DFT results

MgTi4Ir5 [P4/mmm, #123] was studied in r2SCAN, where its ΔH_f equals -0.9 eV atom⁻¹.
Ce3NdPm2N6 [C2/m] was studied in r2SCAN, where its ΔH_f equals -1.7 eV atom⁻¹.
Sc6Ga2CN [Fm-3m, #225] was studied in r2SCAN, where its ΔH_f equals -1.0 eV atom⁻¹.
Within r2SCAN+rVV10, Na2ThSnTe4 [P2/m] is found to have a ΔH_f of -1.1 eV atom⁻¹.
Mg5Pt4Cu [P4/mmm, #123] was studied in r2SCAN, where its ΔH_f equals -0.7 eV atom⁻¹.
Hf6Zr2Fe [P-62m] was studied in r2SCAN, where its ΔH_f equals 0.0 eV atom⁻¹.
Within r2SCAN+rVV10, CuAlAt4 [I-4, #82] is found to have a ΔH_f of -0.3 eV atom⁻¹.
K3TeF7 [Cm] was studied in r2SCAN, where its ΔH_f equals -2.7 eV atom⁻¹.
La2ZnMoO6 [P-1] was studied in r2SCAN+U, where its ΔH_f equals -2.9 eV atom⁻¹.
CuGaIBr3 [P1, #1] was studied in r2SCAN+rVV10, where its ΔH_f equals -0.7 eV atom⁻¹.
PuO2(SO4) [P2_1/c, #14] was studied in r2SCAN, where its ΔH_f equals -2.1 eV atom⁻¹.
Pd5Cu3 [Fmmm, #69] was studied in r2SCAN, where its ΔH_f equals -0.1 eV atom⁻¹.
Within r2SCAN+rVV10, La8GeSb5 [I-4, #82] is found to have a ΔH_f of -1.3 eV atom⁻¹.
Within r2SCAN+rVV10, K3NaAg2P2 [Pm, #6] is found to have a ΔH_f of -0.4 eV atom⁻¹.
Within r2SCAN, Ca2RhIr3As4 [P-4m2, #115] is found to have a ΔH_f of -0.7 eV atom⁻¹.
Nb2Te3 [P2_1/m, #11] was studied in r2SCAN, where its ΔH_f equals -0.5 eV atom⁻¹.
Cs3BeBr5 [I4/mcm, #140] was studied in r2SCAN+rVV10, where its ΔH_f equals -1.8 eV atom⁻¹.
Within r2SCAN+rVV10, S [Cc] is found to have a ΔH_f of 0.1 eV atom⁻¹. Experimentally, S (β (monoclinic), P21/c) has a formation enthalpy of 0.3 kJ/mol.
Within r2SCAN, La2NiRh3Sb4 [P-4m2, #115] is found to have a ΔH_f of -0.9 eV atom⁻¹.
Within r2SCAN, Sc4Ni3Pt2 [C2/m, #12] is found to have a ΔH_f of -0.8 eV atom⁻¹.
Within r2SCAN, PdPb2 [I4/mcm, #140] is found to have a ΔH_f of -0.2 eV atom⁻¹.
LaPd2Ge3 [I4/mmm, #139] was studied in r2SCAN, where its ΔH_f equals -0.7 eV atom⁻¹.
Within r2SCAN, La3Al2Ge2 [C2/m, #12] is found to have a ΔH_f of -0.8 eV atom⁻¹.
Sr4Bi6Se13 [P2_1/m, #11] was studied in r2SCAN+rVV10, where its ΔH_f equals -1.1 eV atom⁻¹.
Within r2SCAN+rVV10, C18H20N6O6 [P-1] is found to have a ΔH_f of -0.2 eV atom⁻¹.
MgIn5 [Cmmm] was studied in r2SCAN, where its ΔH_f equals 0.0 eV atom⁻¹.
cotunnite-type SrH2 was studied in r2SCAN, where its ΔH_f equals -0.7 eV atom⁻¹. When it is measured, the formation enthalpy is -179.9 kJ/mol, or -0.6215 eV/atom (298 K).
La2Pd4ZnSi3 [P-4m2, #115] was studied in r2SCAN, where its ΔH_f equals -0.9 eV atom⁻¹.
Within r2SCAN+rVV10, Ba6In2NF [Fm-3m, #225] is found to have a ΔH_f of -1.1 eV atom⁻¹.
Ba2Ag3GaSn4 [P-4m2, #115] was studied in r2SCAN, where its ΔH_f equals -0.4 eV atom⁻¹.
Within r2SCAN, LaY2Ir9 [R-3m] is found to have a ΔH_f of -0.6 eV atom⁻¹.
Cu2TeS [P-4m2, #115] was studied in r2SCAN, where its ΔH_f equals -0.2 eV atom⁻¹.